According to transition-state theory on optB88-vdW//r2SCAN+rVV10, the reaction O-H* + Ru(EtCp)2 → O-Ru(EtCp)* + EtCpH (Ru(EtCp)2 = bis(ethylcyclopentadienyl)ruthenium) at a full inhibitor layer of tris(dimethylamino)(methyl)silane (bound by SiMe(NMe2)3 + H* → SiC5H15N2* + C2H7N; 1.4 per nm²), less one molecule per cell, on amorphous SiO₂ with 4.1×10¹⁴ OH/cm² (1.45 nm² surface unit cell, gas-phase pressure of 10 Pa) (remark: not checked against measurements; one patch of a glass that a learned potential made; the slab has a lower form; with estimated vibrations) has a log10 of the rate constant of desorption of the gaseous product in s⁻¹ (250 °C) of -0.7 and a log10 of the reaction probability per collision (250 °C) of -11.7.
According to optB88-vdW//r2SCAN+rVV10, the reaction C4H9S* + H* → BuSH at a full inhibitor layer of butanethiol (bound by BuSH + OH* → C4H9S* + H2O; 3.8 per nm²) on hydroxylated monoclinic HfO₂(-111) slab with a terminal OH density of 2.3 nm⁻² and a bridging OH density of 2.3 nm⁻² (1.31 nm² supercell) (remark: r2SCAN+rVV10 missed its lab check on layers' densities and losses; the saddle may be that of another motion) has an activation barrier of 0.75 eV.